Simulation summary

* amorphous Al₂₆.₉Ti₇.₅Ba₅.₁O₆₀.₅: r2SCAN+rVV10 (remark: a learned potential made the glass) average BEC of Al 2.80 e, average BEC of Ba 2.71 e, average BEC of O -1.99 e, average BEC of Ti 4.06 e
* amorphous Hf₂₂.₁Si₇.₅Y₄.₄O₆₅.₉: r2SCAN+rVV10 (remark: a learned potential made the glass) average BEC of Hf 4.84 e, average BEC of O -2.28 e, average BEC of Si 3.45 e, average BEC of Y 3.86 e
* amorphous Si82Al10P8 oxide: r2SCAN+rVV10 (remark: a learned potential made the glass) average BEC of Al 2.66 e, average BEC of O -1.60 e, average BEC of P 3.47 e, average BEC of Si 3.23 e
* amorphous La57Ti43 oxide: r2SCAN+rVV10 (remark: a learned potential made the glass) average BEC of La 4.27 e, average BEC of O -2.51 e, average BEC of Ti 4.38 e
* amorphous Al55B45 oxide: r2SCAN+rVV10 (remark: a learned potential made the glass) average BEC of Al 2.81 e, average BEC of B 2.22 e, average BEC of O -1.69 e
* amorphous Ta₂₃.₅Al₇O₆₉.₄: r2SCAN+rVV10 (remark: a learned potential made the glass) average BEC of Al 3.30 e, average BEC of O -2.28 e, average BEC of Ta 5.73 e
* amorphous Sn56Ga23In21 oxide: r2SCAN+rVV10 (remark: a learned potential made the glass) average BEC of Ga 3.02 e, average BEC of In 3.38 e, average BEC of O -2.06 e, average BEC of Sn 4.04 e
* amorphous Nb₁₈.₇W₆.₇Si₂.₅O₇₂: r2SCAN+rVV10 (remark: a learned potential made the glass; the cells have voids) average BEC of Nb 5.99 e, average BEC of O -2.20 e, average BEC of Si 3.95 e, average BEC of W 5.54 e
* amorphous Zr₂₆.₆Zn₄.₅Nb₁.₇Te₁.₇O₆₅.₅: r2SCAN+rVV10 (remark: a learned potential made the glass) average BEC of Nb 5.79 e, average BEC of O -2.53 e, average BEC of Te 4.28 e, average BEC of Zn 2.29 e, average BEC of Zr 5.20 e
* amorphous Si₂₆.₇Ba₇.₆La₃.₈O₅₁.₉N₉.₉: r2SCAN+rVV10 (remark: a learned potential made the glass) average BEC of Ba 2.68 e, average BEC of La 3.88 e, average BEC of N -2.21 e, average BEC of O -1.89 e, average BEC of Si 3.19 e
* amorphous Sn₁₅.₈Al₁₀.₈Si₅In₄.₃O₆₄.₂: r2SCAN+rVV10 (remark: a learned potential made the glass) average BEC of Al 2.92 e, average BEC of In 3.35 e, average BEC of O -1.95 e, average BEC of Si 3.30 e, average BEC of Sn 3.99 e
* amorphous Ti₁₈.₅Hf₈.₄Ta₅.₅O₆₇.₆: r2SCAN+rVV10 (remark: a learned potential made the glass) average BEC of Hf 5.42 e, average BEC of O -2.59 e, average BEC of Ta 6.31 e, average BEC of Ti 5.15 e
* amorphous Si95Y5 oxynitride with 70% N: r2SCAN+rVV10 (remark: a learned potential made the glass) average BEC of N -2.34 e, average BEC of O -1.98 e, average BEC of Si 3.25 e, average BEC of Y 3.62 e
* amorphous gallium-antimony-tellurium-selenium (24 at.% Ga, 18 at.% Sb, 25 at.% Te and 33 at.% Se): r2SCAN+rVV10 (remark: a learned potential made the glass) average BEC of Ga 2.55 e, average BEC of Sb 2.48 e, average BEC of Se -2.08 e, average BEC of Te -1.49 e
* amorphous Zn19Te81 oxide: r2SCAN+rVV10 (remark: a learned potential made the glass) average BEC of O -2.12 e, average BEC of Te 4.19 e, average BEC of Zn 2.35 e
* amorphous Ta₁₈.₅Ge₁₁.₈O₆₉.₇: r2SCAN+rVV10 (remark: a learned potential made the glass) average BEC of Ge 3.82 e, average BEC of O -2.21 e, average BEC of Ta 5.94 e